Task: estimate the GGA-PBEsol result for a (010) slab of MoRuAl4 (space group Cmmm, No. 65) (12.7 Å film).
Answer: surface energy per unit area 1.16 J m⁻²

Task: estimate the r²SCAN+SOC result for a (110) slab of MgIrRhAl (space group F-43m, No. 216) (10.7 Å film) (remark: doubtful: it includes the strain energy of another functional's geometry).
Answer: surface energy per unit area 2.13 J m⁻²

Task: estimate the GGA-PBEsol result for the (001) surface of ScNbGe (space group I4/mmm) (7.4 Å film).
Answer: surface energy per unit area 1.09 J m⁻²

Q: What does HSE06 hybrid DFT give for the (010) surface of ScZr5Rh6 (space group Cmmm) (6.9 Å film) (remark: doubtful: it includes the strain energy of another functional's geometry)?
A: The surface energy per unit area is 1.51 J m⁻².

Q: What does r²SCAN+D3(BJ)-ATM give for a (0001) slab of Ag3ZnIn3 (space group P6_3/mmc, No. 194) (11.1 Å film)?
A: The surface energy per unit area is 0.92 J m⁻².

Task: estimate the DFT-LDA result for the (100) surface of Cu2GeS2Te (space group Imm2) (5.9 Å film) (remark: doubtful: it includes the strain energy of another functional's geometry).
Answer: surface energy per unit area 0.63 J m⁻²

Q: What does MACE-MPA-0 (machine-learned potential) give for a (100) slab of CaPtAl (space group P4/nmm, No. 129) (6.3 Å film)?
A: The surface energy per unit area is 0.96 J m⁻².

Task: estimate the PET-MAD-S 1.6 (machine-learned potential) result for the (010) surface of AgInSeTe (space group Cc) (4.4 Å film).
Answer: surface energy per unit area 0.26 J m⁻²

Task: estimate the r2SCAN meta-GGA result for a (010) slab of Cd5SSeTe3 (space group Cm, No. 8) (4.4 Å film).
Answer: surface energy per unit area 0.25 J m⁻²

Task: estimate the PET-OMAD-S (machine-learned potential) result for the (110) surface of RuPt5Pd4 (space group P4/mmm) (3.9 Å film).
Answer: surface energy per unit area 2.13 J m⁻²

Task: estimate the HSE06 hybrid DFT result for a (010) slab of Ti2Ru (space group Cmcm, No. 63) (19.8 Å film) (remark: doubtful: it includes the strain energy of another functional's geometry).
Answer: surface energy per unit area 2.73 J m⁻²

Task: estimate the r2SCAN meta-GGA result for a (0001) slab of Te (space group P3_121, No. 152) (6.0 Å film).
Answer: surface energy per unit area 0.29 J m⁻²

Q: What does GGA-PBEsol give for a (110) slab of MgZr2Mo (space group P4/mmm, No. 123) (4.8 Å film)?
A: The surface energy per unit area is 1.67 J m⁻².

Task: estimate the r2SCAN meta-GGA result for a (100) slab of beta-AgGaO2 (13.6 Å film).
Answer: surface energy per unit area 0.99 J m⁻²

Task: estimate the r2SCAN meta-GGA result for a (110) slab of Ca3AgIn2 (space group P4/mmm, No. 123) (13.1 Å film).
Answer: surface energy per unit area 0.66 J m⁻²

Task: estimate the vdW-DF3-opt2 result for a (10-10) slab of YAgAl (space group P-62m, No. 189) (12.4 Å film) (remark: doubtful: it includes the strain energy of another functional's geometry).
Answer: surface energy per unit area 1.44 J m⁻²

Q: What does r2SCAN meta-GGA give for a (100) slab of CaMn4Ge6 (space group I-42m, No. 121) (9.5 Å film) (remark: doubtful: it includes the strain energy of another functional's geometry)?
A: The surface energy per unit area is 1.03 J m⁻².

Q: What does r2SCAN meta-GGA give for a (010) slab of Cu2SiTe3 (space group Cc, No. 9) (12.5 Å film) (remark: doubtful: it includes the strain energy of another functional's geometry)?
A: The surface energy per unit area is 0.44 J m⁻².

Q: What does GGA-PBEsol give for a (100) slab of RbMgBi (space group P4/nmm, No. 129) (9.9 Å film)?
A: The surface energy per unit area is 0.39 J m⁻².

Task: estimate the r2SCAN meta-GGA result for a (110) slab of Nb4N5 (space group I4/m, No. 87) (14.5 Å film).
Answer: surface energy per unit area 2.33 J m⁻²

Q: What does GGA-PBEsol give for a (110) slab of Ti5MnRh4 (space group P4/mmm, No. 123) (8.4 Å film)?
A: The surface energy per unit area is 2.30 J m⁻².

Q: What does GGA-PBEsol give for a (010) slab of AgZnGaSe3 (space group Cm, No. 8) (4.0 Å film)?
A: The surface energy per unit area is 0.29 J m⁻².

Q: What does GGA-PBEsol give for a (010) slab of W2NiB2 (space group Immm, No. 71) (9.1 Å film)?
A: The surface energy per unit area is 3.47 J m⁻².

Task: estimate the PET-MAD-S 1.6 (machine-learned potential) result for a (110) slab of SnGe2Se2Te (space group Cmc2_1, No. 36) (5.7 Å film).
Answer: surface energy per unit area 0.08 J m⁻²

Q: What does SevenNet-l3i5+D3(BJ) (machine-learned potential) give for a (100) slab of Be2SnGeP4 (space group I-4, No. 82) (7.9 Å film) (remark: doubtful: the cells may differ in a second way, such as a distortion that only some of them made, so their differences needn't come from the stated change)?
A: The surface energy per unit area is 1.06 J m⁻².

Q: What does HSE06 hybrid DFT give for a (010) slab of Ga2Al2NP3 (space group Cm, No. 8) (9.1 Å film)?
A: The surface energy per unit area is 0.71 J m⁻².

Q: What does r²SCAN+D3(BJ)-ATM give for the (110) surface of TiIrCuAl (space group F-43m) (4.3 Å film)?
A: The surface energy per unit area is 2.19 J m⁻².

Q: What does r2SCAN meta-GGA give for a (10-10) slab of Sc3MnAl3Si2 (space group P-62m, No. 189) (11.4 Å film) (remark: not the ground state)?
A: The surface energy per unit area is 1.55 J m⁻².

Q: What does HSE06 hybrid DFT give for a (100) slab of EuAu2Ge2 (space group I4/mmm, No. 139) (6.6 Å film) (remark: doubtful: it includes the strain energy of another functional's geometry)?
A: The surface energy per unit area is 0.86 J m⁻².

Task: estimate the GGA-PBEsol result for a (100) slab of LaIr2SnSb (space group P4/nmm, No. 129) (4.4 Å film).
Answer: surface energy per unit area 0.96 J m⁻²

Q: What does GGA-PBEsol give for a (100) slab of NpCuPO (space group P4/nmm, No. 129) (3.7 Å film)?
A: The surface energy per unit area is 1.36 J m⁻².

Task: estimate the DFT-LDA result for a (100) slab of RbMnSe2 (space group I-4m2, No. 119) (7.9 Å film) (remark: doubtful: it includes the strain energy of another functional's geometry).
Answer: surface energy per unit area 0.47 J m⁻²